Formula; Symmetry; Method; Result
Zr₂Zn₃Al; Pmm2; DFT (r2SCAN); "first-neighbor distance r(Zn–Zn) 2.46 Å; shortest Zn–Al bond length 2.49 Å; shortest Zr–Zn bond length 2.93 Å"
Mg₂ZnIn; I4/mmm; DFT (r2SCAN); "shortest Mg–In bond length 3.04 Å; shortest Mg–Zn bond length 3.04 Å"
CuNpF₆; P1̄; DFT (r2SCAN); "shortest Cu–F bond length 1.92 Å; shortest Np–F bond length 2.12 Å"
Dy3FeO6; Cmc21; r²SCAN+U; "shortest Fe–O bond length 1.88 Å; shortest Dy–O bond length 2.20 Å"
C₂₄H₂₀O₄PRe; I4̄; r²SCAN+rVV10; "shortest H–C bond length 1.08 Å; first-neighbor distance r(C–C) 1.39 Å; shortest Re–O bond length 1.73 Å; shortest C–P bond length 1.79 Å"
Li₃MnSiO₄(CO₃); P2₁/m; r²SCAN+U; "shortest C–O bond length 1.27 Å; shortest Si–O bond length 1.62 Å; shortest Li–O bond length 1.86 Å; shortest Mn–O bond length 1.89 Å"
Tl₃U₃TcS₈; R3̄m; r²SCAN+rVV10; "shortest Tc–S bond length 2.52 Å; shortest U–S bond length 2.73 Å; shortest Tl–S bond length 3.16 Å"
Tb₂ErIn₃Te₆; C2/m; r²SCAN+rVV10; "shortest Er–Te bond length 3.06 Å; shortest Tb–Te bond length 3.09 Å; shortest In–Te bond length 3.36 Å"
La₂RuAl; P6₃cm; DFT (r2SCAN); "shortest La–Ru bond length 2.54 Å; shortest Ru–Al bond length 2.72 Å"
Sr3Au4Zn2Al2; P-3m1; DFT (r2SCAN); "shortest Au–Al bond length 2.53 Å; shortest Au–Zn bond length 2.57 Å; shortest Sr–Au bond length 3.26 Å"
K₂SnF₄; Fdd2; DFT (r2SCAN); "shortest Sn–F bond length 2.10 Å; shortest K–F bond length 2.59 Å"
K2TeI4Cl2; C2/m; r²SCAN+rVV10; "shortest Te–Cl bond length 2.56 Å; shortest Te–I bond length 2.94 Å; shortest K–Cl bond length 3.17 Å"
NiRh₂Ir; Pmmm; DFT (r2SCAN); "first-neighbor distance r(Rh–Rh) 2.58 Å; shortest Ni–Ir bond length 2.63 Å"
KSrTbBr₆; P3̄1c; r²SCAN+rVV10; "shortest Tb–Br bond length 2.81 Å; shortest Sr–Br bond length 3.03 Å; shortest K–Br bond length 3.25 Å"
Sr₅In; Cmmm; DFT (r2SCAN); "shortest Sr–In bond length 3.72 Å; first-neighbor distance r(Sr–Sr) 3.77 Å"
C₁₇H₂₁BrO; P2₁; r²SCAN+rVV10; "shortest C–H bond length 1.08 Å; first-neighbor distance r(C–C) 1.34 Å; shortest C–O bond length 1.42 Å; shortest C–Br bond length 1.91 Å"